DFT results

Within r2SCAN meta-GGA, Cs2Mn3CoF12 in R-3m, No. 166 is found to have a largest spin moment on one atom of 4.280 μB.
Within r2SCAN meta-GGA, SrCr4O7 in C2/c, No. 15 is found to have a largest spin moment on one atom of 2.940 μB.
Within DFT-LDA, WVSeTe3 in P3m1 (on the lattice of WMoSeTe3) is found to have a largest spin moment on one atom of 0.656 μB.
HfTi2RuO8 in Pm was studied in HSE06 hybrid DFT, where its largest spin moment on one atom equals 1.165 μB.
Within DFT (PBEsol), VHfCN in P4/mmm, No. 123 (using the TiHfCN cell parameters) (remark: doubtful) is found to have a largest spin moment on one atom of 0.037 μB.
Within DFT (PBE), Hf3V4Fe3Si6 in P-62m, No. 189 is found to have a largest spin moment on one atom of 2.030 μB.
MnS (manganese sulfide) in R-3m, No. 166 (-3.6% biaxial strain parallel to (0001)) was studied in DFT-LDA, where its largest spin moment on one atom equals 4.278 μB. Measurements on unstrained MnS (α, Fm-3m) find an ordered moment of 5 μB (for Mn, low temperature, neutron diffraction).
Within PBE+U, K2NaMn2F7 in I4/mmm, No. 139 is found to have a largest spin moment on one atom of 4.650 μB.
Ni2OS in R-3m, No. 166 was studied in DFT (PBE), where its largest spin moment on one atom equals 0.847 μB.
AgCrMo3O8 in Cm, No. 8 was studied in r2SCAN meta-GGA, where its largest spin moment on one atom equals 3.020 μB.
Within DFT (PBE), VWN2Se2 in P4/mmm (+3% biaxial strain in the (001) plane, other dimensions held) is found to have a largest spin moment on one atom of 1.141 μB.
Rb3Mn2NiF9 in P63/mmc was studied in PBE+U, where its largest spin moment on one atom equals 4.650 μB.
Within rev-vdW-DF2, InCrBr3 in P2_1/c, No. 14 (-1% biaxial strain parallel to (001)) is found to have a largest spin moment on one atom of 3.641 μB, an energy relative to the unstrained cell of 0.499 meV/atom and a mean in-plane stress, positive in tension of -0.250 GPa.
LiV3Fe2O8 in R3m, No. 160 was studied in r2SCAN meta-GGA, where its largest spin moment on one atom equals 4.100 μB.
Within DFT (PBEsol), CaCo4O8 in R-3m (-1% uniaxial strain along [0001]) is found to have a largest spin moment on one atom of 0.410 μB, an energy relative to the unstrained cell of 0.366 meV/atom and a uniaxial stress, positive in tension of -1.126 GPa.
Li3FeO3 in Pnma, No. 62 was studied in PBE+U, where its largest spin moment on one atom equals 4.130 μB.
LiTlCr4O9 in C2/m, No. 12 was studied in r2SCAN meta-GGA, where its largest spin moment on one atom equals 2.690 μB.
Mn2TeO4 in P21/c was studied in r2SCAN meta-GGA, where its largest spin moment on one atom equals 4.510 μB.
Na2MgCrF7 weberite was studied in r2SCAN meta-GGA, where its largest spin moment on one atom equals 2.870 μB.
Within DFT (PBE), LaTiSc2O6 in I-42m, No. 121 is found to have a largest spin moment on one atom of 0.819 μB.
V4AlTe8 in F-43m, No. 216 was studied in DFT (PBEsol), where its largest spin moment on one atom equals 1.656 μB.
CeRuPO in P4/nmm (at 10 GPa) was studied in DFT-LDA, where its largest spin moment on one atom equals 0.270 μB.
NaMnSn2F11 in C2/m, No. 12 was studied in PBE+U, where its largest spin moment on one atom equals 4.680 μB.
Within MS2, rutile iron(II) fluoride in P4_2/mnm, No. 136 (under uniaxial strain of +2% in the [100] direction) is found to have a largest spin moment on one atom of 3.558 μB. When unstrained FeF2 (P42/mnm) is measured, the ordered moment is 4 μB (for Fe, 23 K).
M'-type dysprosium tantalate was studied in revTPSS, where its largest spin moment on one atom equals 4.679 μB.
filled skutterudite GdFe4P12 was studied in PBE+U, where its largest spin moment on one atom equals 6.880 μB.
CuCrF4 in I4_1md, No. 109 was studied in PBE+U, where its largest spin moment on one atom equals 3.210 μB.
Within PBE+D3(BJ), FeZnAsCl in Cm, No. 8 is found to have a largest spin moment on one atom of 3.146 μB.
Within DFT (PBEsol), Ni2Cu2N in P4/mmm, No. 123 (under uniaxial strain of +1.6% in the [110] direction, other dimensions fixed) is found to have a largest spin moment on one atom of 0.240 μB, an energy relative to the unstrained cell of 2.217 meV/atom and a uniaxial stress, positive in tension of 4.109 GPa.
Within r2SCAN meta-GGA, ZrCu3O4 in P2/m (at 1.5 GPa) is found to have a largest spin moment on one atom of 0.599 μB.
Fe22InC6 in Fm-3m, No. 225 was studied in DFT (PBE), where its largest spin moment on one atom equals 2.880 μB.
MnCu2SiO5 in P4/nmm, No. 129 was studied in PBE+U, where its largest spin moment on one atom equals 4.330 μB.